| Compound | Space group | Case | Theory | Remark | Result |
|---|---|---|---|---|---|
| GeH3Cl | Cmc21 | under 4 GPa | r2SCAN+D3(BJ) | doubtful | electron effective mass m* 0.49 mₑ |
| SrTiV2O8 | P-3m1 | biaxial ε∥ = +1.2%, (11-20) plane | HSE06 | - | calculated band-gap energy 3.78 eV |
| NaAs3O4I2 | Amm2 | under 2 GPa | TASK | - | mh* (harmonic average over directions) 0.535 mₑ |
| PtGe2O4 | P21/c | - | r2SCAN+rVV10 | - | E_form -1.16 eV per atom |
| Hf7In | Cmmm | under 3 GPa | GAM | - | calculated band-gap energy 0.00 eV |
| hexagonal SrNiO3 | - | under biaxial strain of +2.4% in the (11-20) plane, other dimensions fixed | r2SCAN | doubtful | mh* (harmonic average over directions) 3.861 mₑ |
| BaCaGeS4 | P21/m | - | TASK | - | strong optical absorption onset E_onset at 10 μm⁻¹ 4.660 eV; R(589 nm) 13.10 %; index of refraction at 589 nm 2.135; k (589 nm) 0.000; index of refraction at 193 nm 2.778; k (193 nm) 1.044 |
| Cs2CdSnTeSe3 | Cmc21 | - | SevenNet-l3i5 (machine-learned potential) | - | largest normal-mode wavenumber at the simulation cell's Brillouin-zone center 207.1 cm^-1; relative energy E_rel (reference: Cm ordering) -4.611 meV/atom |